{"formula": "monoclinic zirconium(IV) oxide", "case": "N substitutional on O (N_O), charge 0, spin 1/2, on the O site with 3 Zr at a mean 2.09 Å, about C1 symmetry, nucleus: Zr with 6 O at 2.07 to 2.28 Å and 1 N at 2.12 Å, 2.12 Å from the atom with the most spin", "xc": "DFT-HSE06", "remark": "this charge is never the stable one; the isotropic part lacks core polarization", "axial hyperfine parameter b of ⁹¹Zr (defined by A∥ = a + 2b) [MHz]": -1.83}
{"formula": "HfZrO4 (hafnium zirconate)", "sg": "Pc, monoclinic", "case": "H interstitial (H_i), polar orthorhombic phase, Hf and Zr in alternate (001) planes, charge 0, spin 1/2, about C1 symmetry, nucleus: Zr with 7 O at 2.03 to 2.29 Å, 3.55 Å from the atom with the most spin", "xc": "DFT-HSE06", "remark": "hardly checked against measurements for such a metal; this charge is never the stable one; the orbital term is left out, and may be large; the isotropic part lacks core polarization", "axial hyperfine parameter b of ⁹¹Zr (defined by A∥ = a + 2b) [MHz]": -0.70}